Computed values

According to r²SCAN+U shifted to the HSE06 gap, 1:2 ordered perovskite Sr$_{3}$NiTa$_{2}$O$_{9}$ has a refractive index at 589 nm (across c) of 2.07 and a refractive index at 589 nm (along c) of 2.06.
According to r²SCAN+rVV10 shifted to the HSE06 gap, Np(IO$_{3}$)$_{4}$ in #86 has a refractive index at 589 nm (across c) of 2.02 and a refractive index at 589 nm (along c) of 2.11.
At the r²SCAN shifted to the HSE06 gap level, cesium indium plutonium oxide (Cs$_{2}$InPu$_{3}$O$_{12}$) in #166 shows a refractive index at 589 nm (across c) of 2.82 and a refractive index at 589 nm (along c) of 2.24.
According to r²SCAN+rVV10 shifted to the HSE06 gap, Mg$_{2}$SeBr$_{2}$ in #166 has a refractive index at 589 nm (across c) of 2.13 and a refractive index at 589 nm (along c) of 2.08.